Q: What does DFT-r2SCAN give for K2SnS6O21 in P-3?
A: The mean Bader charge on potassium atoms is 0.93 e, the mean Bader charge on tin atoms is 2.73 e, the mean Bader charge on sulfur atoms is 3.97 e and the mean Bader charge on oxygen atoms is -1.35 e.

Task: estimate the r2SCAN+rVV10 result for NbICl3 in Immm.
Answer: mean Bader charge on niobium atoms 1.93 e, mean Bader charge on iodine atoms -0.26 e and mean Bader charge on chlorine atoms -0.56 e

Q: What does r2SCAN+rVV10 give for ordered Mg0.5Cd0.5Te in P-4m2?
A: The mean Bader charge on magnesium atoms is 1.60 e, the mean Bader charge on cadmium atoms is 0.62 e and the mean Bader charge on tellurium atoms is -1.11 e.

Q: What does DFT-r2SCAN give for Nb2VSi2 in P4/mbm?
A: The mean Bader charge on niobium atoms is 0.81 e, the mean Bader charge on vanadium atoms is 0.75 e and the mean Bader charge on silicon atoms is -1.18 e.

Task: estimate the DFT-r2SCAN result for Ca2Nb2O7 in Cmc21.
Answer: mean Bader charge on calcium atoms 1.64 e, mean Bader charge on niobium atoms 2.84 e and mean Bader charge on oxygen atoms -1.28 e

Q: What does DFT-r2SCAN give for Na2LiMgH5 in Cmc2_1?
A: The mean Bader charge on sodium atoms is 0.84 e, the mean Bader charge on lithium atoms is 0.88 e, the mean Bader charge on magnesium atoms is 1.65 e and the mean Bader charge on hydrogen atoms is -0.84 e.

Task: estimate the r2SCAN+U result for Mg3FeO4 in Fmmm.
Answer: mean Bader charge on magnesium atoms 1.75 e, mean Bader charge on iron atoms 1.39 e and mean Bader charge on oxygen atoms -1.66 e

Q: What does DFT-r2SCAN give for KLiTiO3 in Cmcm?
A: The mean Bader charge on potassium atoms is 0.83 e, the mean Bader charge on lithium atoms is 0.91 e, the mean Bader charge on titanium atoms is 2.21 e and the mean Bader charge on oxygen atoms is -1.32 e.

Task: estimate the DFT-r2SCAN result for La3Mo4O16F in P-1.
Answer: mean Bader charge on lanthanum atoms 2.32 e, mean Bader charge on molybdenum atoms 2.74 e, mean Bader charge on oxygen atoms -1.07 e and mean Bader charge on fluorine atoms -0.81 e

Q: What does r2SCAN+rVV10 give for C14H8O4 in P2_1/c?
A: The mean Bader charge on carbon atoms is 0.21 e, the mean Bader charge on hydrogen atoms is 0.23 e and the mean Bader charge on oxygen atoms is -1.20 e.

Q: What does r2SCAN+rVV10 give for CuGaTiTe3 in P2_1/m?
A: The mean Bader charge on copper atoms is 0.13 e, the mean Bader charge on gallium atoms is 0.49 e, the mean Bader charge on titanium atoms is 1.48 e and the mean Bader charge on tellurium atoms is -0.70 e.

Task: estimate the r2SCAN+rVV10 result for Cs3Pb2PaS6 in C2/m.
Answer: mean Bader charge on cesium atoms 0.79 e, mean Bader charge on lead atoms 1.07 e, mean Bader charge on protactinium atoms 2.34 e and mean Bader charge on sulfur atoms -1.14 e

Q: What does r2SCAN+U give for Li8Ti4O11 in P1?
A: The mean Bader charge on lithium atoms is 0.90 e, the mean Bader charge on titanium atoms is 2.08 e and the mean Bader charge on oxygen atoms is -1.41 e.

Task: estimate the r2SCAN+U result for NiWO4 in C2/m.
Answer: mean Bader charge on nickel atoms 1.42 e, mean Bader charge on tungsten atoms 3.10 e and mean Bader charge on oxygen atoms -1.13 e

Q: What does r2SCAN+rVV10 give for Ba2ZnHfTe5 in Cmc2_1?
A: The mean Bader charge on barium atoms is 1.40 e, the mean Bader charge on zinc atoms is 0.56 e, the mean Bader charge on hafnium atoms is 1.89 e and the mean Bader charge on tellurium atoms is -1.05 e.

Q: What does DFT-r2SCAN give for Na4Al3Ta(PO4)6 in P1?
A: The mean Bader charge on sodium atoms is 0.90 e, the mean Bader charge on aluminum atoms is 2.63 e, the mean Bader charge on tantalum atoms is 3.15 e, the mean Bader charge on phosphorus atoms is 3.91 e and the mean Bader charge on oxygen atoms is -1.59 e.

Q: What does DFT-r2SCAN give for Ca3Al2Sn3 in Pnma?
A: The mean Bader charge on calcium atoms is 1.37 e, the mean Bader charge on aluminum atoms is 0.85 e and the mean Bader charge on tin atoms is -1.93 e.

Task: estimate the DFT-r2SCAN result for Ba2LaF7 in Cm.
Answer: mean Bader charge on barium atoms 1.72 e, mean Bader charge on lanthanum atoms 2.40 e and mean Bader charge on fluorine atoms -0.83 e

Task: estimate the DFT-r2SCAN result for Ti8SnBi2 in C2/m.
Answer: mean Bader charge on titanium atoms 0.53 e, mean Bader charge on tin atoms -1.44 e and mean Bader charge on bismuth atoms -1.40 e

Q: What does DFT-r2SCAN give for NdPd2Si in Pnma?
A: The mean Bader charge on neodymium atoms is 1.59 e, the mean Bader charge on palladium atoms is -0.79 e and the mean Bader charge on silicon atoms is 0.00 e.

Q: What does r2SCAN+rVV10 give for C14H12ClN3OS in P-1?
A: The mean Bader charge on carbon atoms is 0.26 e, the mean Bader charge on hydrogen atoms is 0.15 e, the mean Bader charge on oxygen atoms is -1.20 e, the mean Bader charge on nitrogen atoms is -1.33 e, the mean Bader charge on sulfur atoms is 0.02 e and the mean Bader charge on chlorine atoms is -0.25 e.

Task: estimate the DFT-r2SCAN result for K2CaCd2O4 in C2/m.
Answer: mean Bader charge on potassium atoms 0.81 e, mean Bader charge on calcium atoms 1.57 e, mean Bader charge on cadmium atoms 1.03 e and mean Bader charge on oxygen atoms -1.32 e

Q: What does DFT-r2SCAN give for Mg6Ag2In in Immm?
A: The mean Bader charge on magnesium atoms is 1.34 e, the mean Bader charge on silver atoms is -2.67 e and the mean Bader charge on indium atoms is -2.72 e.

Task: estimate the DFT-r2SCAN result for YAlSn2 in P4/mmm.
Answer: mean Bader charge on yttrium atoms 1.51 e, mean Bader charge on aluminum atoms -0.07 e and mean Bader charge on tin atoms -0.72 e